Ni3AuIn8 in Ibam
functional: r2SCAN+rVV10
remark: doubtful: it includes the strain energy of another functional's geometry
heat of formation: -0.15 eV/atom